Ga$_2$Se$_2$Te monolayer, α-In$_2$Se$_3$ structure, selenium-gallium-selenium-gallium-tellurium from the bottom, polar form: 4-fold metal down, uniform switching, fixed cell, starting 4-fold down and 6-fold up, s = path length over all atoms by r2SCAN+rVV10 (remark: not checked against measurements) -> electrostatic potential step at s = 4.71 Å (vacuum above minus below) 1.47 V